Computed values

Q: What does r2SCAN give for Ba₂CuO₅B (P2₁/m, no. 11)?
A: The density ρ is 5.16 g cm⁻³, the energy above the lowest-energy combination of other phases is 45 meV per atom and the cohesion energy is 5.52 eV atom⁻¹.

Q: What does r2SCAN+U give for LiAlMo4O8 (P63mc)?
A: The bulk modulus K is 179 GPa.

Task: estimate the r2SCAN+U result for Fe₈Ni₃TeO₁₈ (P3, no. 143).
Answer: E_form -1.55 eV atom⁻¹

Task: estimate the spin-polarised G0W0@r2SCAN result for delafossite FeCuO₂ (start: r²SCAN).
Answer: r²SCAN-based G₀W₀ offset of the lowest unoccupied d level above the conduction band edge 0.00 eV

Task: estimate the r2SCAN+U+rVV10 result for MnAgSbO₄F₂ (P1̄, no. 2).
Answer: density ρ 6.27 g cm⁻³, energy above the lowest-energy combination of other phases -6 meV per atom and DOS(E_F) 0.05 per eV per atom

Q: What does r2SCAN give for NiTi₅N (C2/m, no. 12) (remark: the magnetic order is undecided)?
A: The largest local moment is 0.14 Bohr magnetons, the J_s is 0.10 T, the abs(P(E_F)) is 11 % and the E(lowest non-FM order) − E(FM) is 3 meV per magnetic atom.

Q: What does r2SCAN give for Ni₂Ti₃B₆ (Cmmm, no. 65)?
A: The modulus of elasticity in shear is 138 GPa and the elastic modulus is 344 GPa.

Q: What does r2SCAN+rVV10 give for the (101̄7) facet of Th₃La₂ (R3̄m, no. 166)?
A: The vacuum work function is 3.29 eV.

Q: What does r2SCAN+rVV10 give for K2MnTe2 (Ibam)?
A: The density ρ is 3.64 g cm⁻³, the energy above the lowest-energy combination of other phases is -37 meV per atom and the cohesion energy is 3.14 eV atom⁻¹.

Q: What does a test of r2SCAN+U's magnetic order (no splitting calculated) give for Mo₂V₄O₁₃ (P1, no. 1) (remark: not an altermagnet)?
A: The HSE06 mean altermagnetic band splitting is 0.000 eV.

Task: estimate the r2SCAN result for Rh₅VMg₂B₂ (P4/mbm, no. 127).
Answer: modulus of elasticity in shear 98 GPa and elastic modulus 254 GPa

Task: estimate the r2SCAN result for Pd₂Ti₄La (P4/nmm, no. 129) (remark: the magnetic order is undecided).
Answer: largest local moment 0.81 Bohr magnetons, J_s 0.12 T, abs(P(E_F)) 20 % and E(lowest non-FM order) − E(FM) -19 meV per magnetic atom

Task: estimate the r2SCAN+rVV10 result for MgTeO₃ (R3̄, no. 148).
Answer: modulus of elasticity in shear 28.6 GPa and elastic modulus 69.2 GPa

Task: estimate the r2SCAN+rVV10 result for AgPtSe2 (Fd-3m).
Answer: mean atomic volume 19.4 Å^3/atom

Q: What does r2SCAN fit to orders give for TcTiO₄ (I4₁md, no. 109) (transition: Néel)?
A: The MFA antiferromagnetic transition temperature T_N by energy-mapping analysis is 304 K, the Curie–Weiss temperature Θ_CW from exchange parameters fitted to magnetic orderings is -606 K, the magnon bandwidth from energy mapping is 58 meV and the spin-wave velocity v_sw from exchange constants fitted to different magnetic orders is 9.3 km s⁻¹.

Q: What does r2SCAN give for MgHfZn2 (R3m)?
A: The E_form is -0.16 eV atom⁻¹.